First-principles data

We ran DFT (r2SCAN) on tetragonal NdRu₂Ge₂(100) [I4/mmm, tetragonal] (slab thickness = 8.4 Å) (remark: 4f levels left out) and found that its calculated band gap is 0.0 eV. When an atomically thin sheet of monoclinic BiTe₂ [C2/m, monoclinic] (thickness 1 layer) is calculated with r2SCAN+rVV10, the calculated band gap is 0.9 eV.